r²SCAN predicts that a Ga atom (bonded to 4 O and 1 H; to 5 O without the defect; 1.87 Å from the defect) at an O vacancy holding one H (charge +1; as H on metal; the missing O was bonded to 1 In and 3 Ga; nearest metals Ga at 1.9 Å, Ga at 1.9 Å, Ga at 2.2 Å, In at 2.3 Å and Ga at 3.4 Å) in amorphous indium gallium oxide with an atomic In:Ga ratio of 1:2 (remark: such values missed their lab check; a learned potential made the glass) has a quadrupole coupling C_Q of ⁷¹Ga of -16.8 MHz and a field-gradient asymmetry η of 0.47. HSE06 on r2SCAN geometries predicts that a Ga atom (bonded to 4 O; 3.74 Å from the defect) at interstitial H (charge +1; as a hydroxyl; nearest metals In at 2.6 Å, Ga at 2.6 Å, In at 2.7 Å, In at 2.8 Å and In at 3.5 Å) in amorphous In-Ga oxide (In:Ga = 2:1) (remark: such values missed their lab check; a learned potential made the glass) has a quadrupole coupling C_Q of ⁷¹Ga of 14.3 MHz. r2SCAN with semicore states gives a Ga atom (bonded to 4 O at 1.81 to 1.88 Å) in amorphous indium gallium oxide with an atomic In:Ga ratio of 1:5 (defect-free, quenched sample 4) (remark: such values missed their lab check; a learned potential made the glass) a quadrupole coupling C_Q of ⁷¹Ga of 24.4 MHz. r²SCAN predicts that a Ga atom (bonded to 4 O; 2.99 Å from the defect) at an O vacancy holding one H (charge +1; as H on metal; the missing O was bonded to 2 Ga and 1 Zn; nearest metals Zn at 1.7 Å, Ga at 1.8 Å, Ga at 3.1 Å, Ga at 3.3 Å and Ga at 3.3 Å) in amorphous gallium zinc oxide with an atomic Ga:Zn ratio of 2:1 (remark: such values missed their lab check; a learned potential made the glass) has a quadrupole coupling C_Q of ⁷¹Ga of -17.0 MHz and a field-gradient asymmetry η of 0.44. r²SCAN predicts that a Ga atom (bonded to 4 O; 3.38 Å from the defect) at interstitial H (charge +1; as a hydroxyl; nearest metals Ga at 2.5 Å, In at 2.7 Å, Zn at 2.8 Å, Ga at 3.1 Å and In at 3.1 Å) in amorphous indium gallium zinc oxide with an atomic ratio of In:Ga:Zn = 3:2:1 (remark: such values missed their lab check; a learned potential made the glass; includes a lasting rearrangement of the glass) has a quadrupole coupling C_Q of ⁷¹Ga of -20.7 MHz and a field-gradient asymmetry η of 0.82. LAK on r2SCAN geometries predicts that a Ga atom (neighbours O at 1.86, 1.88, 1.95 and 2.17 Å; H at 1.67 Å; nearest metal Ga at 2.94 Å; 1.67 Å from the defect) at an O vacancy holding one H (charge -1; as H on metal; the missing O was bonded to 3 Ga; nearest metals Ga at 1.9 Å, Ga at 2.0 Å, Ga at 2.2 Å, Ga at 3.0 Å and Ga at 3.2 Å) in Ga2O3 in the amorphous phase (remark: such values missed their lab check; a learned potential made the glass; metals trap two of the electrons) has a quadrupole coupling C_Q of ⁷¹Ga of -14.8 MHz and a field-gradient asymmetry η of 0.72. r2SCAN with semicore states predicts that a Ga atom (bonded to 4 O at 1.81 to 1.89 Å) (the 4th highest in coupling of 4 such) in amorphous indium gallium zinc oxide with an atomic ratio of In:Ga:Zn = 1:4:1 (defect-free, quenched sample 3) (remark: such values missed their lab check; a learned potential made the glass; the sign means little, as η is near 1) has a quadrupole coupling C_Q of ⁷¹Ga of -17.7 MHz. HSE06 on r2SCAN geometries predicts that a Ga atom (bonded to 4 O; 3.21 Å from the defect) at an O vacancy holding one H (charge +1; as H on metal; the missing O was bonded to 3 Ga; nearest metals Ga at 1.6 Å, Ga at 1.9 Å, Ga at 3.0 Å, Ga at 3.2 Å and Ga at 3.6 Å) in amorphous gallium zinc oxide with an atomic Ga:Zn ratio of 5:1 (remark: such values missed their lab check; a learned potential made the glass; includes a lasting rearrangement of the glass) has a quadrupole coupling C_Q of ⁷¹Ga of 13.1 MHz. LAK on r2SCAN geometries gives a Ga atom (bonded to 5 O at 1.88 to 2.27 Å) in amorphous indium gallium oxide with an atomic In:Ga ratio of 1:1 (defect-free, quenched sample 7) (remark: such values missed their lab check; a learned potential made the glass) a quadrupole coupling C_Q of ⁷¹Ga of -17.4 MHz. r²SCAN gives a Ga atom (neighbours O at 1.84, 1.86, 1.97 and 2.06 Å; H at 1.66 Å; nearest metal In at 3.20 Å; 1.66 Å from the defect) at an O vacancy with one H 3.9 Å away (charge -1; as H on metal; the missing O was bonded to 1 In, 2 Ga and 1 Zn; the metals nearest to the vacant site are Ga at 1.8 Å, In at 2.0 Å, In at 2.2 Å, Zn at 2.5 Å and In at 3.2 Å) in amorphous indium gallium zinc oxide with an atomic ratio of In:Ga:Zn = 1:2:1 (remark: such values missed their lab check; a learned potential made the glass; the structure isn't a minimum in HSE06; metals trap two of the electrons, and in HSE06 such forms are almost never as stable as charge +1; the sign means little, as η is near 1) a quadrupole coupling C_Q of ⁷¹Ga of 19.3 MHz and a field-gradient asymmetry η of 0.89. LAK on r2SCAN geometries predicts that a Ga atom (with a share of the trapped electrons; neighbours O at 1.87, 1.93 and 2.10 Å; H at 1.82 Å; nearest metal In at 2.77 Å; 1.59 Å from the defect) at an O vacancy holding one H (charge -1; as H on metal; the missing O was bonded to 2 In and 1 Ga; nearest metals Ga at 1.6 Å, In at 1.7 Å, In at 2.4 Å, Zn at 3.3 Å and Zn at 3.7 Å) in amorphous indium gallium zinc oxide with an atomic ratio of In:Ga:Zn = 5:1:6 (remark: such values missed their lab check; a learned potential made the glass; it may ionize in a larger cell; metals trap two of the electrons, and in HSE06 such forms are almost never as stable as charge +1) has a quadrupole coupling C_Q of ⁷¹Ga of -12.3 MHz and a field-gradient asymmetry η of 0.49. r2SCAN with semicore states predicts that a Ga atom (bonded to 4 O at 1.84 to 1.89 Å) in amorphous gallium zinc oxide with an atomic Ga:Zn ratio of 1:2 (defect-free, quenched sample 6) (remark: such values missed their lab check; a learned potential made the glass) has a quadrupole coupling C_Q of ⁷¹Ga of 18.2 MHz. r2SCAN with semicore states predicts that a Ga atom (bonded to 6 O at 1.92 to 2.09 Å) in amorphous indium gallium zinc oxide with an atomic ratio of In:Ga:Zn = 2:3:1 (defect-free, quenched sample 4) (remark: such values missed their lab check; a learned potential made the glass) has a quadrupole coupling C_Q of ⁷¹Ga of -12.0 MHz. LAK on r2SCAN geometries predicts that a Ga atom (bonded to 4 O; 3.87 Å from the defect) at interstitial H (charge -1; as a hydroxyl; nearest metals Zn at 2.5 Å, Zn at 2.5 Å, Zn at 3.3 Å, Zn at 3.4 Å and Zn at 3.6 Å) in amorphous Ga-Zn oxide (Ga:Zn = 1:5) (remark: such values missed their lab check; a learned potential made the glass; it may ionize in a larger cell; metals trap two of the electrons, and in HSE06 such forms are almost never as stable as charge +1) has a quadrupole coupling C_Q of ⁷¹Ga of 10.6 MHz. r²SCAN predicts that a Ga atom (bonded to 4 O; 3.80 Å from the defect) at interstitial H (charge -1; as H on metal; nearest metals Ga at 1.6 Å, Ga at 2.5 Å, Zn at 2.7 Å, Ga at 2.8 Å and Zn at 3.0 Å) in amorphous gallium zinc oxide with an atomic Ga:Zn ratio of 1:1 (remark: such values missed their lab check; a learned potential made the glass; usually not the lowest form at this charge; includes a lasting rearrangement of the glass) has a quadrupole coupling C_Q of ⁷¹Ga of 14.9 MHz and a field-gradient asymmetry η of 0.81. r²SCAN gives a Ga atom (neighbours O at 1.80, 1.84, 1.85 and 1.91 Å; nearest metal In at 3.11 Å; 3.76 Å from the defect) at interstitial H (charge +1; as a hydroxyl; nearest metals Ga at 2.4 Å, Ga at 2.6 Å, In at 2.8 Å, In at 3.1 Å and Zn at 3.3 Å) in amorphous InGaZnO4 of low density (5.24 g/cm³) (remark: such values missed their lab check; a learned potential made the glass; includes a lasting rearrangement of the glass) a quadrupole coupling C_Q of ⁷¹Ga of -14.6 MHz and a field-gradient asymmetry η of 0.78. HSE06 on r2SCAN geometries gives a Ga atom (bonded to 4 O; 3.53 Å from the defect) at an O vacancy (charge 0; the missing O was bonded to 2 Ga and 1 Zn; nearest metals Ga at 1.5 Å, Ga at 1.6 Å, Zn at 1.9 Å, Ga at 3.5 Å and Zn at 3.5 Å) in amorphous indium gallium zinc oxide with an atomic ratio of In:Ga:Zn = 1:3:2 (remark: such values missed their lab check; a learned potential made the glass) a quadrupole coupling C_Q of ⁷¹Ga of 18.1 MHz. HSE06 on r2SCAN geometries gives a Ga atom (bonded to 4 O; 2.67 Å from the defect) at interstitial H (charge -1; as H on metal; nearest metals Zn at 1.6 Å, In at 2.2 Å, Zn at 2.6 Å, Ga at 2.7 Å and Ga at 3.1 Å) in amorphous indium gallium zinc oxide with an atomic ratio of In:Ga:Zn = 1:3:6 (remark: such values missed their lab check; a learned potential made the glass; usually not the lowest form at this charge; includes a lasting rearrangement of the glass) a quadrupole coupling C_Q of ⁷¹Ga of -14.0 MHz.